{"formula": "KLa4AlTiTa4O20", "sg": "P-1, #2", "xc": "r²SCAN", "density [g/cm³]": 6.01, "cohesive energy [eV/atom]": 7.02}
{"formula": "AlHfTaO6", "sg": "P42nm, #102", "xc": "r²SCAN", "density [g/cm³]": 8.08, "energy above competing phases [meV/atom]": 50, "cohesive energy [eV/atom]": 7.24}
{"formula": "MoRe2C", "sg": "P-3m1, #164", "xc": "revTPSS", "density [g/cm³]": 16.01, "states at Fermi level [per eV per atom]": 0.63}
{"formula": "barium zincate", "sg": "I-42d, #122", "xc": "r²SCAN", "density [g/cm³]": 6.20, "energy above competing phases [meV/atom]": 92, "cohesive energy [eV/atom]": 4.47}
{"formula": "ZnIn2GeN4", "sg": "Pna21", "xc": "r²SCAN", "density [g/cm³]": 6.58, "energy above competing phases [meV/atom]": 16, "cohesive energy [eV/atom]": 3.85}
{"formula": "Ba2BiO", "sg": "I4/mcm, #140", "xc": "r2SCAN+rVV10", "density [g/cm³]": 6.34, "energy above competing phases [meV/atom]": -39, "cohesive energy [eV/atom]": 4.48, "states at Fermi level [per eV per atom]": 0.11}
{"formula": "GeSi2O6", "sg": "Pnma, #62", "xc": "r²SCAN", "density [g/cm³]": 4.87, "energy above competing phases [meV/atom]": 147, "cohesive energy [eV/atom]": 5.80}
{"formula": "W2Be17", "sg": "R-3m", "xc": "r2SCAN+rVV10", "density [g/cm³]": 5.39, "energy above competing phases [meV/atom]": 27, "cohesive energy [eV/atom]": 4.46, "states at Fermi level [per eV per atom]": 0.27}
{"formula": "TaVSi", "sg": "Pnma, #62", "xc": "r²SCAN", "density [g/cm³]": 9.94, "cohesive energy [eV/atom]": 6.45, "states at Fermi level [per eV per atom]": 0.364}
{"formula": "Nb2Rh9Te2", "sg": "I4mm, #107", "xc": "r²SCAN", "density [g/cm³]": 10.56, "cohesive energy [eV/atom]": 5.58, "states at Fermi level [per eV per atom]": 0.664}
{"formula": "Mn2Fe3Co4Pd9", "sg": "P4/mmm, #123", "xc": "r²SCAN", "density [g/cm³]": 10.06, "energy above competing phases [meV/atom]": 101, "cohesive energy [eV/atom]": 4.38, "states at Fermi level [per eV per atom]": 0.76}
{"formula": "InAlAs2", "sg": "Pca21, #29", "xc": "r²SCAN", "density [g/cm³]": 4.76, "energy above competing phases [meV/atom]": 4, "cohesive energy [eV/atom]": 3.43}
{"formula": "BaAs", "sg": "P-62m", "xc": "r²SCAN", "density [g/cm³]": 4.85, "energy above competing phases [meV/atom]": -11, "cohesive energy [eV/atom]": 3.75}
{"formula": "Fe3Co7", "sg": "Cmmm, #65", "xc": "r²SCAN", "density [g/cm³]": 8.57, "energy above competing phases [meV/atom]": 9, "cohesive energy [eV/atom]": 4.83, "states at Fermi level [per eV per atom]": 0.67}
{"formula": "PbGaF7", "sg": "P3121, #152", "xc": "r²SCAN", "density [g/cm³]": 4.90, "energy above competing phases [meV/atom]": 47, "cohesive energy [eV/atom]": 3.70}
{"formula": "TlHf9TaO21", "sg": "P-1, #2", "xc": "r²SCAN", "density [g/cm³]": 9.91, "energy above competing phases [meV/atom]": 58, "cohesive energy [eV/atom]": 7.50}
{"formula": "ScNi5", "sg": "F-43m, #216", "xc": "r²SCAN", "density [g/cm³]": 7.69, "energy above competing phases [meV/atom]": 41, "cohesive energy [eV/atom]": 4.78, "states at Fermi level [per eV per atom]": 1.06}
{"formula": "SrVN2", "sg": "P4/nmm, #129", "xc": "r2SCAN+rVV10", "density [g/cm³]": 5.04, "energy above competing phases [meV/atom]": 99, "cohesive energy [eV/atom]": 5.44}
{"formula": "Pt2ZrAl", "sg": "P63/mmc, #194", "xc": "r²SCAN", "density [g/cm³]": 12.31, "cohesive energy [eV/atom]": 6.39, "states at Fermi level [per eV per atom]": 0.571}
{"formula": "NaV6O15", "sg": "P-1, #2", "xc": "r²SCAN", "density [g/cm³]": 3.60, "energy above competing phases [meV/atom]": 0, "cohesive energy [eV/atom]": 5.78, "states at Fermi level [per eV per atom]": 0.09}
{"formula": "ReAl2", "sg": "Immm, #71", "xc": "r²SCAN", "density [g/cm³]": 9.30, "energy above competing phases [meV/atom]": 78, "cohesive energy [eV/atom]": 5.16, "states at Fermi level [per eV per atom]": 0.64}
{"formula": "NdAc3Fe2Ga2O12", "sg": "R32, #155", "xc": "HSE06", "density [g/cm³]": 8.61, "energy above competing phases [meV/atom]": 24}
{"formula": "Nb4WSiB2", "sg": "I4/mcm, #140", "xc": "r²SCAN", "density [g/cm³]": 9.07, "energy above competing phases [meV/atom]": -36, "cohesive energy [eV/atom]": 7.07, "states at Fermi level [per eV per atom]": 0.22}
{"formula": "Ge2Ta9S6", "sg": "P-62m, #189", "xc": "r²SCAN", "density [g/cm³]": 10.62, "energy above competing phases [meV/atom]": 109, "cohesive energy [eV/atom]": 6.47, "states at Fermi level [per eV per atom]": 0.54}